tetragonal C1 Mo1 W1 in I4̄m2 by revTPSS (remark: doubtful: it includes the strain energy of another functional's geometry) → formation energy -0.10 eV per atom
orthorhombic Li1 O6 Ti2 Y1 in Pmn2₁ by SevenNet-0 (machine-learned potential) → formation energy -3.09 eV per atom
orthorhombic O5 Sn1 W1 in Amm2 by r2SCAN meta-GGA (remark: doubtful: it includes the strain energy of another functional's geometry) → formation energy -1.95 eV per atom
MgO in Fm-3m by DFT (PBEsol) → formation energy -2.79 eV per atom; vs observed: formation enthalpy = -601 kJ/mol, or -3.11 eV/atom (298 K)
trigonal C1 Ge2 Sn1 V2 in P3m1 by rev-vdW-DF2 → formation energy 0.38 eV per atom
Ir2GaBi in P-6m2 by DFT (PBE) → formation energy 0.00 eV per atom
trigonal C8 Si7 Ta1 in P3m1 by DFT (PBE) → formation energy -0.17 eV per atom
GST124, nanosheet by rev-vdW-DF2 → formation energy -0.06 eV per atom
Ga2 Sb3 Sc1 Te9, nanosheet by MACE-MPA-0 (machine-learned potential) → formation energy -0.33 eV per atom
tetragonal Cu2 Li1 O4 Sc1 in P4/mmm by DFT (PBE) → formation energy -1.60 eV per atom
Cu3GaN in Pm-3m by r2SCAN+SOC → formation energy 0.30 eV per atom
orthorhombic Ba3 Hf2 O9 Zr1 in Cmmm by DFT (PBE) → formation energy -3.35 eV per atom